Bi2 Mg1 Mn1 O6 (space group P2₁/c)
functional: r²SCAN+U
calculated band gap: 1.59 eV

F4 Ge1 Ni1 (space group Pmn2₁)
functional: r²SCAN+U shifted to the HSE06 gap
refractive index at 589 nm (along a): 1.62
refractive index at 589 nm (along b): 1.61
refractive index at 589 nm (along c): 1.61

Ba2 Mo1 O6 Sc1 (space group I4/mmm)
functional: r²SCAN+U
gap slope with pressure: -12.1 meV/GPa
calculated gap slope with log volume: 1.92 eV
calculated least direct gap slope with log volume: 1.96 eV
log moment slope with log volume: 0.42
hydrostatic bulk modulus: 159 GPa

Mo1 Te4 W1 (space group Cm)
functional: r²SCAN+rVV10
elastic constant (C11): 30.7 GPa
elastic constant (C12): 18.4 GPa
elastic constant (C13): 22.3 GPa
elastic constant (C22): 117 GPa
elastic constant (C23): 42.1 GPa
elastic constant (C33): 148 GPa